Calculated properties

reaction Ru(CH2CHCH2)2(cod)* + H* → Ru(CH2CHCH2)(cod)* + CH3CHCH2* on Ru(0001), cod: 1,5-cyclooctadiene; r²SCAN+rVV10//rev-vdW-DF2 (remark: the same calculation in rev-vdW-DF2 missed its lab check); activation barrier from the separately adsorbed reactants 1.32 eV
beta-Si3N4, complex of P replacing Si and a vacancy on the N sublattice, charge +1, spin 1/2, on the N site with 3 Si at a mean 1.74 Å, about C1 symmetry, nucleus: Si with 4 N at 1.73 Å, 5.89 Å from the atom with the most spin; hybrid DFT (HSE06) (remark: this charge is never the stable one); net spin on the atom (in its Voronoi cell) 0.008 electrons; net s spin on the atom (in its PAW sphere) 0.002 electrons; net p spin on the atom (in its PAW sphere) 0.004 electrons; net d spin on the atom (in its PAW sphere) 0.001 electrons
the gas-phase dissociative ionization e⁻ + Ta(NtBu)Cl → Ta(NtBu) + Cl⁺ + 2 e⁻; B2GP-PLYP-D3(BJ)//ωB97X-D3(BJ) (remark: not checked against measurements); thermochemical threshold energy at 0 K 17.40 eV
La/F co-substituted polar orthorhombic Hf0.5Zr0.5O2, La at 6.25% of the cation sublattice and F at 3.12% of the anion sublattice, σ = 0, single SQS configuration, Hf15Zr15La2O62F2; DFT (r2SCAN); mean static permittivity (at fixed strain) 24.4; static permittivity along the long axis a (at fixed strain) 20.7; static permittivity along b (at fixed strain) 26.3; static permittivity along the polar axis c (at fixed strain) 26.2